[r²SCAN+rVV10] methylated a-SiO₂ (SiOCH model) with 2.8 Si-CH₃ and 1.4 OH per nm², reaction O-H* + Ru(dmpd)2 → O-Ru(dmpd)* + Hdmpd (Ru(dmpd)2 = bis(2,4-dimethylpentadienyl)ruthenium) at a full inhibitor layer of (dimethylamino)trimethylsilane (bound by SiMe3(NMe2) + H* → SiC3H9* + C2H7N; 0.7 per nm²), 1.45 nm² surface unit cell (remark: not checked against measurements; one patch of a glass that a learned potential made; the slab may have a lower form): apparent activation energy relative to the separated reactants = 0.97 eV, reaction barrier from the adsorbed state = 1.64 eV, transition-state energy difference between the inhibited and uninhibited surfaces (inhibited − uninhibited, each at its best site) = 0.55 eV, adsorbed-product state energy with respect to the isolated reactants = 0.30 eV, ΔE_rxn (separated reactants → separated products) = 1.33 eV